DFT results

When the gas-phase dissociative electron attachment e⁻ + SiF3(NHMe) → SiF3⁻ + NHMe is calculated with B2GP-PLYP-D3(BJ)//ωB97X-D3(BJ) (remark: not checked against measurements), the 0 K thermochemical limit for the reaction is 2.45 eV.
We ran CCSD(T)//ωB97X-D3(BJ) on the gas-phase electron-impact dissociative ionization AlF(NH₂)₂ + e⁻ → F⁺ + Al(NH₂)₂ + 2e⁻ (remark: not checked against measurements) and found that its 0 K thermochemical limit for the reaction is 24.24 eV.
We ran PBE0-D3(BJ)//ωB97X-D3(BJ) on the gas-phase DEA reaction SiH₃F + e⁻ → SiH₂F⁻ + H (remark: not checked against measurements) and found that its 0 K thermochemical limit for the reaction is 2.40 eV.
We ran PBE0-D3(BJ)//ωB97X-D3(BJ) on the gas-phase ion-pair formation e⁻ + BMe(OiPr) → BMe⁺ + OiPr⁻ + e⁻ (remark: not checked against measurements) and found that its 0 K thermochemical limit for the reaction is 11.80 eV.
When the gas-phase dissociative ionization e⁻ + NMe2 → MeN=CH2⁺ + H + 2 e⁻ (parent molecule: dimethylaminyl radical) is calculated with ωB97M-V//ωB97X-D3(BJ) (remark: not checked against measurements), the 0 K thermochemical limit for the reaction is 10.44 eV.
We ran PBE0-D3(BJ)//ωB97X-D3(BJ) on the gas-phase electron-impact dissociative ionization e + NiClBr → NiCl⁺ + Br + 2e (remark: not checked against measurements) and found that its 0 K thermochemical limit for the reaction is 12.42 eV.
We ran r2SCAN-D4//ωB97X-D3(BJ) on the gas-phase ion-pair formation e⁻ + TaCl4(dmae) → TaCl3(dmae)⁺ + Cl⁻ + e⁻ (dmae: 2-dimethylaminoethoxo) (remark: not checked against measurements) and found that its 0 K thermochemical limit for the reaction is 6.40 eV.
When the gas-phase dissociative ionization e⁻ + MoCl4(OiPr) → MoCl4 + OiPr⁺ (rearranged) + 2 e⁻ is calculated with PBE0-D3(BJ)//ωB97X-D3(BJ) (remark: not checked against measurements), the 0 K thermochemical limit for the reaction is 7.98 eV.
When the gas-phase dissociative electron attachment e⁻ + Te(SiH3)2 → Te(SiH3)⁻ + SiH3 is calculated with B2GP-PLYP-D3(BJ)//ωB97X-D3(BJ) (remark: not checked against measurements), the 0 K thermochemical limit for the reaction is 0.39 eV.
We ran CCSD(T)//ωB97X-D3(BJ) on the gas-phase dissociative electron attachment e⁻ + NbMe4 → NbMe3 + CH3⁻ (remark: not checked against measurements) and found that its 0 K thermochemical limit for the reaction is 2.83 eV.
We ran r2SCAN-D4//ωB97X-D3(BJ) on the gas-phase dissociative ionization e⁻ + GeH3(NH2) → GeH2(NH2)⁺ + H + 2 e⁻ (remark: not checked against measurements) and found that its 0 K thermochemical limit for the reaction is 10.25 eV.
We ran PBE0-D3(BJ)//ωB97X-D3(BJ) on the gas-phase ion-pair formation e⁻ + Mo(NtBu)Br → Mo(NtBu)⁺ + Br⁻ + e⁻ (remark: not checked against measurements) and found that its 0 K thermochemical limit for the reaction is 7.07 eV.
When the formation of the HfF₃(AsH₃)⁺/F⁻ ion pair in electron collisions with free HfF₄(AsH₃) molecules is calculated with B2GP-PLYP-D3(BJ)//ωB97X-D3(BJ) (remark: not checked against measurements), the 0 K thermochemical limit for the reaction is 9.69 eV.
When the gas-phase dissociative electron attachment e⁻ + IrCp(CO)(CNMe) → IrCp(CO) + CNMe⁻ (as loosely held pieces) (CNMe: methyl isocyanide) is calculated with ωB97M-V//ωB97X-D3(BJ) (remark: not checked against measurements; a ground state's spin is unsure), the 0 K thermochemical limit for the reaction is 3.09 eV.
When the gas-phase dissociative electron attachment e⁻ + HfMeCl2 → HfCl2⁻ + CH3 is calculated with r2SCAN-D4//ωB97X-D3(BJ) (remark: not checked against measurements), the 0 K thermochemical limit for the reaction is 1.95 eV.
We ran ωB97M-V//ωB97X-D3(BJ) on the gas-phase ion-pair formation e⁻ + AlOI → AlI⁺ + O⁻ + e⁻ (remark: not checked against measurements) and found that its 0 K thermochemical limit for the reaction is 11.58 eV.
When the loss of I⁻ from GeI₄ on gas-phase electron attachment to leave neutral GeI₃ is calculated with B2GP-PLYP-D3(BJ)//ωB97X-D3(BJ) (remark: not checked against measurements), the 0 K thermochemical limit for the reaction is -0.58 eV.
We ran r2SCAN-D4//ωB97X-D3(BJ) on the gas-phase dissociative electron attachment e⁻ + SiH3CH2SiH2Me → CH3SiH2CH2SiH2 + H⁻ (parent molecule: 1,3-disilabutane) (remark: not checked against measurements) and found that its 0 K thermochemical limit for the reaction is 3.01 eV.
We ran r2SCAN-D4//ωB97X-D3(BJ) on the gas-phase dissociative electron attachment e⁻ + ZnFBr → ZnF⁻ + Br (remark: not checked against measurements) and found that its 0 K thermochemical limit for the reaction is 1.97 eV.
When the gas-phase dissociative electron attachment e⁻ + AlH3(NMe3) → AlH3⁻ + NMe3 is calculated with ωB97M-V//ωB97X-D3(BJ) (remark: not checked against measurements), the 0 K thermochemical limit for the reaction is 1.11 eV.
We ran ωB97M-V//ωB97X-D3(BJ) on the gas-phase electron-impact dissociative ionization SiFBr₃ + e⁻ → F⁺ + SiBr₃ + 2e⁻ (remark: not checked against measurements) and found that its 0 K thermochemical limit for the reaction is 23.86 eV.
When the gas-phase dissociative electron attachment e⁻ + Zr(MeCp)2Me → Zr(MeCp)Me + MeCp⁻ is calculated with B2GP-PLYP-D3(BJ)//ωB97X-D3(BJ) (remark: not checked against measurements), the 0 K thermochemical limit for the reaction is 3.23 eV.
We ran CCSD(T)//ωB97X-D3(BJ) on the gas-phase dissociative electron attachment e⁻ + ZnMe2 → ZnMe + CH3⁻ (remark: not checked against measurements) and found that its 0 K thermochemical limit for the reaction is 3.18 eV.
When the gas-phase dissociative electron attachment e⁻ + TiO(OH) → TiO⁻ + OH is calculated with PBE0-D3(BJ)//ωB97X-D3(BJ) (remark: not checked against measurements), the 0 K thermochemical limit for the reaction is 3.41 eV.